Task: estimate the rev-vdW-DF2//r²SCAN+rVV10 result for the reaction O-Hf(NEtMe)3* + H2O → O-Hf(NEtMe)2(OH)* + HNEtMe (co-reactant's ligand exchange; following O-H* + Hf(NEtMe)4 → O-Hf(NEtMe)3* + HNEtMe; the grafted Hf is bonded to two O of the surface) on amorphous InGaZnO$_{4}$ surface bearing 6.9 OH groups per nm² (1.16 nm² surface cell) (remark: not checked against measurements; one patch of a glass that a learned potential made; the reference surface relaxed to a lower form).
Answer: adsorption energy before reaction (negative if bound) -0.85 eV, reaction energy (from the separated reactants to the separated products) -0.30 eV, reaction energy (from the separated reactants to the separated products, at the best site found) -0.80 eV, reaction energy (from the separated reactants to the adsorbed products, before desorption) -1.16 eV and desorption energy of the gaseous product 0.86 eV

Q: What does optB88-vdW//rev-vdW-DF2 give for the reaction Al(C2H5)(hfac)* → Al(C2H5)* + hfac* on Al/Cu-terminated θ-CuAl2(101) (hfac: hexafluoroacetylacetonate) (remark: the same calculation in rev-vdW-DF2 missed its lab check; the surface itself rearranges)?
A: The activation barrier from the adsorbed reactant is 1.44 eV.